Computed values

With r²SCAN, we obtain for hexagonal CaY2Zn6 [P6/mmm, no. 191] an interband contribution to ε2 at 0.5 eV of 101, an interband contribution to ε2 at 0.75 eV of 49, an interband contribution to ε2 at 1 eV of 26, an interband contribution to ε2 at 1.25 eV of 21, an interband contribution to ε2 at 1.5 eV of 18 and an interband contribution to ε2 at 2 eV of 8.1.
Calculations on L12 AlFe3 with r²SCAN yield a Fe local moment of 2.58 Bohr magnetons and an Al local moment of -0.18 Bohr magnetons. In the lab, AlFe3 (Fm-3m) shows an ordered moment of 1.46 μB (for Fe, Fe II site, average).
Calculations on tetragonal Bi2CsKMg2 [P4mm, no. 99] with HSE yield a calculated band gap Eg of 0.9 eV.
Calculations on cubic AlAuCuZn [F-43m, no. 216] with r²SCAN yield a mean Bader charge on copper atoms of -0.31 e, a mean Bader charge on gold atoms of -1.82 e, a mean Bader charge on zinc atoms of 0.41 e and a mean Bader charge on aluminum atoms of 1.72 e.
With r²SCAN+U+rVV10, we obtain for Cs3LiV2Cl9 [C2/m] a formation enthalpy of -2.0 eV per atom.
Calculations on Ca2MgPd5Zn2 [P4/mbm] with r²SCAN yield a mean Bader charge on calcium atoms of 1.39 e, a mean Bader charge on magnesium atoms of 1.54 e, a mean Bader charge on palladium atoms of -0.93 e and a mean Bader charge on zinc atoms of 0.17 e.
With r²SCAN, we obtain for hexagonal AuLaPd [P-62m, no. 189] a mean atomic volume of 23 Å3/atom.
Calculations on rhombohedral Ba3NaNbO6 [R-3c, no. 167] with r²SCAN yield a zz component of the Na electric-field-gradient tensor in its principal axis system of -1.68 ×10²¹ V/m², an EFG asymmetry (Na) of 0.00, a magnitude of the Na quadrupole coupling constant of 4.23 MHz, a position of the highest-frequency peak in the sodium NQR spectrum of 2.12 MHz, a zz component of the Ba electric-field-gradient tensor in its principal axis system of -12.4 ×10²¹ V/m² and an EFG asymmetry (Ba) of 0.59.
Calculations on tetragonal TiW8 [I4/mmm, no. 139] with r²SCAN yield a formation enthalpy of -0.1 eV per atom.
Calculations on In5S5Br [Pmn21] with r²SCAN yield a me*[100] of 0.36 m_e, an effective electron mass in the c direction of 0.60 m_e and a me* along b of 1.0 m_e.
Calculations on Rb2InTiI6 [P-1] with r²SCAN+U+rVV10 shifted to the HSE06 gap yield a refractive index extrapolated to infinite wavelength of 2.22, a clamped-ion dielectric permittivity ε(∞) of 4.92, an index of refraction at 589 nm of 2.35, a birefringence in the long-wavelength limit of 0.084, an optical birefringence at 589 nm of 0.571 and a direct optical absorption onset E_onset at 1 μm⁻¹ of 1.71 eV.
Calculations on tetragonal Al2CuMn [P4/mmm, no. 123] with r²SCAN yield an interband contribution to ε2 at 3 eV of 15 and an interband contribution to ε2 at 5 eV of 10.
Calculations on tetragonal HfSi2Ti2 [P4/mbm, no. 127] with r²SCAN (remark: metallic, and in good metals electrons carry most of the heat) yield a bulk-to-shear modulus ratio of 1.40, a longitudinal elastic wave velocity (vl) of 6.51 km s⁻¹, a speed of sound (transverse waves) of 3.94 km s⁻¹, an average speed of sound of 4.36 km s⁻¹, a θD of 514 K and a minimum lattice thermal conductivity κ_min of 1.3 W m⁻¹ K⁻¹.
With r²SCAN, we obtain for monoclinic K2Mg2Nb4O13 [C2/m, no. 12] a mean K Bader volume of 19.2 Å3, a mean Mg Bader volume of 4.7 Å3, a mean Nb Bader volume of 9.5 Å3 and a mean O Bader volume of 15.4 Å3.
With r²SCAN+rVV10, we obtain for C13H12N4O7 [P-1] a formation enthalpy of -0.3 eV per atom.
Calculations on rhombohedral Ag2Mg2Sn2Sr [R-3m, no. 166] with r²SCAN yield a first-neighbor distance r(Ag–Sn) of 2.81 Å, a first-neighbor distance r(Mg–Ag) of 2.85 Å and a first-neighbor distance r(Sr–Sn) of 3.47 Å.